We ran G₀W₀@r2SCAN on Cl$_{6}$In$_{3}$Y in P2$_{1}$/c and found that its offset of the lowest direct bandgap above the fundamental bandgap in one-shot GW before excitonic corrections is 0.20 eV.

We ran G₀W₀@r2SCAN on Cs$_{2}$Se$_{2}$ in Pbam and found that its offset of the lowest direct bandgap above the fundamental bandgap in one-shot GW before excitonic corrections is 0.07 eV.

When Cs2SrCaBr6 in I4/m is calculated with G₀W₀@r2SCAN, the offset of the lowest direct bandgap above the fundamental bandgap in one-shot GW before excitonic corrections is 0.02 eV.

We ran G₀W₀@r2SCAN on Cl$_{6}$Li$_{2}$Ti in R$\bar{3}$ and found that its offset of the lowest direct bandgap above the fundamental bandgap in one-shot GW before excitonic corrections is 0.03 eV.

We ran G₀W₀@r2SCAN on hexagonal perovskite RbMgH3 in P63/mmc and found that its offset of the lowest direct bandgap above the fundamental bandgap in one-shot GW before excitonic corrections is 0.33 eV.

We ran G₀W₀@r2SCAN on B$_{2}$Be$_{5}$F$_{16}$ in P$\bar{4}$ and found that its offset of the lowest direct bandgap above the fundamental bandgap in one-shot GW before excitonic corrections is 0.01 eV.

When KBrO3 in R3m is calculated with G₀W₀@r2SCAN, the offset of the lowest direct bandgap above the fundamental bandgap in one-shot GW before excitonic corrections is 0.00 eV.

When AlBO3 in C2/c is calculated with G₀W₀@r2SCAN, the offset of the lowest direct bandgap above the fundamental bandgap in one-shot GW before excitonic corrections is 0.26 eV.